Calculated properties

compound  symmetry  case  theory  remark  VBM depth below vacuum [eV]  expt.
CuPt-ordered In0.5Al0.5P  -  (11-20) surface, 8.1 Å thick layer  HSE  -  5.96  -
rhombohedral InBNSb  R3m, no. 160  (11-20) surface, 3.6 Å thick layer  r²SCAN  -  4.93  -
BN  P-6m2  sheet, 3 layers  GGA-PBEsol  -  5.85  -
Ba2SnO4  -  (001) film, about 13 Å thick, with Pb for the outermost Ba  HSE06@PBE  -  6.19  -
Bi3SbO2S4  -  sheet  GGA-PBEsol  doubtful  5.36  -
trigonal ordered Mg0.5Cd0.5S  P3m1, no. 156  (11-20) surface, 8.1 Å thick layer  GGA-PBEsol  -  6.32  -
monoclinic ordered BiSbS1.5TeSe0.5  Cm, no. 8  atomically thin sheet, 1 monolayer  revPBE+D3(BJ)  doubtful  4.97  -
quartz-type germanium oxide  -  (0001) surface, 9.6 Å thick layer  LDA  -  8.41  -
ordered GaTe0.5S0.5  -  atomically thin sheet  LDA  -  5.73  -
HgGeBr3Cl3  -  sheet  GGA-PBEsol  doubtful  6.96  -
tetragonal CdPb3O4  P4mm, no. 99  atomically thin sheet, 2L  r2SCAN+D3(BJ)  doubtful  4.34  -
orthorhombic ordered In0.2Ga0.2Al0.6As  Imm2, no. 44  (100) surface, 4.1 Å thick layer  PBEsol+D3(BJ)  -  5.18  -
InGaSSe  R3m  sheet, 3 layers  rSCAN  doubtful  6.49  -
trigonal K2PtC2  P-3m1, no. 164  (11-20) surface, 10.4 Å thick layer  HSE06@PBE  -  2.98  -
2H-tin(IV) sulfide  P-3m1, no. 164  atomically thin sheet, 2L  r2SCAN+rVV10  -  7.05  SnS2 (P-3m1): ionisation energy = 6.54 eV
monoclinic LN  C2/c, no. 15  (001) surface, 19.6 Å thick layer  r²SCAN  -  6.47  -
MgZnO2  P4/mmm  (110) surface, 6.4 Å film  GGA-PBEsol  -  4.54  -
trigonal In2GaAs3  P3m1, no. 156  (11-20) surface, 10.7 Å thick layer  GGA-PBE  -  4.88  -
rhombohedral Sb2Se2Te  R-3m, no. 166  atomically thin sheet, 3L  r2SCAN+D4  -  5.08  -
In3Al2As2Sb3  Imm2  (100) surface, 8.9 Å film  LDA  -  4.80  -
monoclinic SnSSe  C2/m, no. 12  atomically thin sheet, 2L  HSE06@PBE  -  6.63  -
2H-aluminium phosphide  -  (11-20) surface, 9.7 Å thick layer  r2SCAN+D3(BJ)  -  6.07  -
rhombohedral ordered Sn0.25Si0.75  R3m, no. 160  (11-20) surface, 8.1 Å layer with hydrogen surface passivation  r²SCAN  -  4.83  -
monoclinic hafnium dioxide  -  (001) surface, 7.8 Å thick layer  GGA-PBEsol  doubtful: the cells may differ in a second way, such as a distortion that only some of them made, so their differences needn't come from the stated change  7.22  -